- Sn3GeSi6 (Cm, No. 8), neutral vacancy on the tin sublattice (site 1 of 3), 30-atom cell, from the pure elements: hybrid DFT (HSE06) (remark: doubtful: it includes the strain energy of another functional's geometry) E_f 3.45 eV
- CoPt2 (I4/mmm, No. 139): PET-OMat-S (machine-learned potential) formation energy -0.11 eV per atom
- InSbS2 (Cm, No. 8): vdW-DF2 volume per atom 29.4 Å³/atom
- Nb2Zr2B3 (C2/m, No. 12): PET-OMAD-S (machine-learned potential) bulk modulus B0 157 GPa
- Ta3B2 (P4/mbm, No. 127), substitutional calcium on the tantalum site (12-fold site), 1 in 18: hybrid DFT (HSE06) ΔE_sub 5.08 eV
- Y2VO5 (C2/c, No. 15), substitutional calcium on the vanadium site, 1 in 4: r²SCAN+D3(BJ) total magnetization of the cell 1 Bohr magnetons, maximum atom-resolved spin moment 0.694 Bohr magnetons
- PtAg3 (Pm-3m, No. 221), substitutional antimony on the platinum site, 1 in 8: r²SCAN+D3(BJ) near-Fermi-level density of states (DOS, window half-width ≈ 0.4 eV) 0.249 states/eV per atom
- AuAgIn (P3m1, No. 156), substitutional zinc on the indium site (site 4 of 4), 1 in 16: DFT (r2SCAN) lattice parameter a 3.167 Å, lattice parameter c 26.86 Å, average bond length at the dopant site (12 nearest neighbors) 2.962 Å, relative change in volume per atom -1.080 %